[harmonic transition-state theory on optB88-vdW//rev-vdW-DF2] dissociation step *CCHCCHCHCC → *CHCCHCHCC + *C on the (101̄1) facet of Ru (remark: the same calculation in rev-vdW-DF2 missed its lab check on barriers): log10 of the forward rate constant in s⁻¹ (200 °C) = 2.8, log10 of the forward rate constant in s⁻¹ (300 °C) = 4.7, log10 of the forward rate constant in s⁻¹ (400 °C) = 6.0, log10 of the backward rate constant in s⁻¹ (300 °C, per site at unit coverages) = -1.1
[PBE0-D3(BJ)//ωB97X-D3(BJ)] gaseous Si5H12, name: neopentasilane: vertical ionization energy = 9.53 eV, adiabatic ionization energy = 8.69 eV
[r2SCAN + T-matrix and Boltzmann transport] wurtzite GaN (P63mc), As on Ga's site, charge +2, no free-carrier scattering, 1e20 defects/cm³ (remark: this method missed its lab check on dopants that give free carriers): mean phonon-defect scattering rate from the mass change alone (1 THz) = 0.00026 ns⁻¹, mean phonon-defect scattering rate from the mass change alone (1.5 THz) = 0.0014 ns⁻¹, mean phonon-defect scattering rate from the mass change alone (2 THz) = 0.0046 ns⁻¹, mean phonon-defect scattering rate from the mass change alone (3 THz) = 0.031 ns⁻¹, mean phonon-defect scattering rate from the mass change alone (4 THz) = 0.19 ns⁻¹, mean phonon-defect scattering rate from the mass change alone (6 THz) = 0.73 ns⁻¹
[LAK] La11Ni4In9 (Cmmm), r2SCAN structure, axes c < a < b: product ρλ of resistivity and mean free path (constant mean free path, along a) = 70.3 ×10⁻¹⁶ Ω m², product ρλ of resistivity and mean free path (constant mean free path, along b) = 57.2 ×10⁻¹⁶ Ω m², product ρλ of resistivity and mean free path (constant mean free path, along c) = 16.4 ×10⁻¹⁶ Ω m², product ρλ of resistivity and mean free path (constant mean free path, from the conductivity's mean over directions) = 32.4 ×10⁻¹⁶ Ω m²
[transition-state theory on r2SCAN+rVV10] hydroxylated β-Ga2O3(010), with 5.8 terminal OH and 5.8 bridging OH per nm², reaction O-H* + ZrCl4 → O-ZrCl3* + HCl (first ligand exchange), 1.37 nm² cell (remark: this method missed its lab check on barriers; other bonds change too; the products lie above the transition state): log10 of the rate constant of crossing the barrier in s⁻¹ (from the adsorbed state, 100 °C) = 2.1, log10 of the rate constant of crossing the barrier in s⁻¹ (from the adsorbed state, 200 °C) = 4.3, log10 of the rate constant of crossing the barrier in s⁻¹ (from the adsorbed state, 300 °C) = 5.7, log10 of the rate constant of crossing the barrier in s⁻¹ (from the adsorbed state, 400 °C) = 6.7
[HISS] monoclinic HfO₂, Mn incorporated on the Hf sublattice, net spin moment: 4 μB for charge +1, 3 μB for charge 0 (remark: the spin is unsure; the host also self-traps holes; such values missed their lab check): vertical photoionization energy (hole release from charge +1) = 2.37 eV
[optB88-vdW//rev-vdW-DF2] reaction between adsorbed cyclopentadienyl and an adsorbed oxygen atom on iridium (111) giving cyclo[CCHCHCHCH] and OH (both adsorbed) (remark: not checked against measurements): reaction energy (each species adsorbed separately) = 0.92 eV
[detailed balance with unit sticking on rev-vdW-DF2] Co/Si-terminated CoSi(100) with adsorbed PF₃ (remark: this method missed its lab check on binding energies): log10 of the desorption rate constant in s⁻¹ (200 °C) = -2.2, log10 of the desorption rate constant in s⁻¹ (300 °C) = 1.0, log10 of the desorption rate constant in s⁻¹ (400 °C) = 3.3
[HSE06 on r2SCAN geometries] amorphous In-Ga-Zn-O (In:Ga:Zn = 5:1:6), Zn atom (bonded to 5 O; to 4 O without the defect; 2.61 Å from the defect) at interstitial H (charge +1; as a hydroxyl; nearest metals Zn at 2.6 Å, Ga at 2.7 Å, Zn at 2.8 Å, Zn at 2.8 Å and In at 2.9 Å) (remark: such values missed their lab check; a learned potential made the glass): quadrupole coupling C_Q of ⁶⁷Zn = -27.7 MHz
[r2SCAN] wurtzite GaN with 37.5% Sc on the cation sublattice, stress-free, single Ga₃₀Sc₁₈N₄₈ special quasirandom structure, lowest-barrier path found without constraints for polarization reversal in 48 formula units (remark: not checked against measurements): switching barrier = 73.8 meV per formula unit
[optB88-vdW//rev-vdW-DF2] AlH2I adsorbed on Al-terminated Al3Ti(110) (remark: the same calculation in rev-vdW-DF2 missed its lab check): adsorption energy (negative if bound) = -1.99 eV, formation energy (against Al(s), HI(g) and H2(g)) = -2.24 eV
[r2SCAN+rVV10] a-SiO₂ with a surface OH coverage of 4.1 per nm², reaction O-H* + MoF6 → O-MoF5* + HF at a full inhibitor layer of bis(dimethylamino)dimethylsilane (bound by SiMe2(NMe2)2 + H* → SiC4H12N* + C2H7N; 2.1 per nm²), slab cell with a surface area of 1.45 nm² (remark: one patch of a glass that a learned potential made; the slab has a lower form): Bader charge of the reacting O atom at the transition state = -1.43 e, Bader charge of the reacting H atom at the transition state = 0.71 e, Bader charge of the reacting Mo atom at the transition state = 3.02 e, Bader charge of the reacting F atom at the transition state = -0.71 e
[ωB97M-V/C-PCM//B3LYP-D4] the aqueous cleavage of the Si-O bond of Si(OH)2-O in the ring Si(OH)2O(Si(OH)2O)3 (a cluster model of SiO2) by F⁻, 3 further explicit waters, etchant at 1 mol/L, associative path (remark: this method missed its lab check; the change with temperature is unreliable): log10 of the Eyring rate per bond in s⁻¹ (80 °C, 1 mol/L of etchant) = 5.2
[RPBE ΔSCF on r2SCAN+rVV10 geometries] clean RuAl(110) slab, Si atom (in Cl2Si; bonded to 2 Cl, and to Ru of the surface) of reacted SiCl4 (split into Cl2Si (on Ru) and 2 × Cl (on Al and Ru)), adsorbed at an areal density of 1.00/nm² (remark: its lab check passed, but had no case like this; other products may be lower): core-level Si 2p3/2 binding energy (from the Fermi level, calibrated to one measured line) = 100.67 eV
[scalar-relativistic CCSD(T)] isolated system of one neutral vanadium atom and one neutral iodine atom, lowest-energy state found, zero impact parameter, as a function of c.m. collision energy (remark: not checked against measurements): distance of closest approach (at 1 eV) = 1.951 Å, distance of closest approach (at 3 eV) = 1.861 Å, distance of closest approach (at 10 eV) = 1.675 Å, distance of closest approach (at 30 eV) = 1.436 Å, distance of closest approach (at 100 eV) = 1.139 Å, distance of closest approach (at 300 eV) = 0.872 Å
[HSE06 on r2SCAN+rVV10 geometries] antipolar Pbca-Hf₀.₅Zr₀.₅O₂ with 18.8% of the host cations replaced by erbium and 4.69% of the oxygen sites left vacant to compensate, fully relaxed, single Hf₁₃Zr₁₃Er₆O₆₁ SQS (remark: not checked against measurements; the polar phase is strongly distorted; a more distorted form of the stress-free polar phase is lower; the antipolar phase is strongly distorted; a more distorted form of the stress-free antipolar phase is lower): energy relative to the polar Pca21 phase = -20.3 meV per formula unit